Within rev-vdW-DF2//r2SCAN+rVV10, the reaction [C6H5N]H* + Mn(iPr-amd)2 → [C6H5N]Mn(iPr-amd)* + HiPr-amd (Mn(iPr-amd)2 = bis(N,N'-diisopropylacetamidinato)manganese) at a full inhibitor layer of aniline (bound by aniline → C6H6N* + ½ H2; 4.5 per nm²), less one molecule per cell, on TiN (100), bare (surface cell area 1.78 nm²) (remark: not checked against measurements; the separated products may be too high) is found to have a ΔE_rxn (separated reactants → separated products) of 1.22 eV.
The reaction MoCl5 → MoCl4* + Cl* on monoclinic HfO2(001) after amination to coverages of 3.8 nm⁻² bridging NH2 and 3.8 nm⁻² bridging OH (surface cell area 1.06 nm²) was studied in r2SCAN+rVV10 (remark: not checked against measurements; the slab has a lower form), where its ΔE, separated reactants → adsorbed products equals -1.95 eV.
The reaction Ta(NtBu)(NMe2)3 → Ta(NtBu)(NMe2)2* + NMe2* (Ta(NtBu)(NMe2)3 = (tert-butylimido)tris(dimethylamido)tantalum) at a full inhibitor layer of butanethiol (bound by BuSH → C4H9S* + ½ H2; 6.1 per nm²), less one molecule per cell, on clean (110) surface of tungsten (1.48 nm² supercell, gas pressure 10 Pa) was studied in transition-state theory on rev-vdW-DF2//r2SCAN+rVV10 (remark: not checked against measurements; from a constrained structure, not a true saddle; the final products' energy is unknown; the reference layer relaxed to a lower form; with estimated vibrations), where its base-10 logarithm of the per-site net rate in s⁻¹ at 150 °C, assuming no competing reactions equals -74.7, its base-10 logarithm of the per-site net rate in s⁻¹ at 250 °C, assuming no competing reactions equals -61.7 and its base-10 logarithm of the per-site net rate in s⁻¹ at 350 °C, assuming no competing reactions equals -52.9.
Within ωB97M-V//r2SCAN+rVV10, the reaction O-H* + Ru(tmm)(CO)3 → O-Ru(CO)3(tmm·H)* (Ru(tmm)(CO)3 = tricarbonyl(trimethylenemethane)ruthenium) at a full inhibitor layer of (dimethylamino)dimethyl(3,3,3-trifluoropropyl)silane (bound by SiMe2(C2H4CF3)(NMe2) + H* → SiC5H10F3* + C2H7N; 2.1 per nm²), less one molecule per cell, on a-SiO2 with a surface OH coverage of 4.1 per nm² (surface cell area 1.45 nm²) (remark: not checked against measurements; one patch of a glass that a learned potential made; the slab has a lower form) is found to have a ΔE‡ relative to the separated reactants of 0.70 eV, a surface reaction barrier starting from the adsorbed state of 1.45 eV, a shift of the transition-state energy by the inhibitor, inhibited less uninhibited surface, each at its best site of 0.57 eV and a ΔE, separated reactants → adsorbed products of -0.82 eV.
The reaction CCTBA → C12H9Co2O6* + H* (by C-H scission; CCTBA = dicobalt hexacarbonyl tert-butylacetylene) at a full inhibitor layer of (dimethylamino)trimethylsilane (bound by SiMe3(NMe2) → SiC5H14N* + ½ H2; 1.9 per nm²), less one molecule per cell, on clean (0001) surface of ruthenium (1.57 nm² supercell, gas pressure 10 Pa) was studied in transition-state theory on rev-vdW-DF2//r2SCAN+rVV10 (remark: not checked against measurements; an unconfirmed saddle; with estimated vibrations), where its Arrhenius activation energy E_a with the adsorbed state as initial state, T = 250 °C equals 0.15 eV, its base-10 logarithm of the unimolecular rate constant from the adsorbed state in s⁻¹ at 250 °C equals 11.6, its log10(k_−1/s⁻¹) for the reverse step at 250 °C equals 7.2 and its lg of the reactive collision probability at the surface at 250 °C equals 0.0.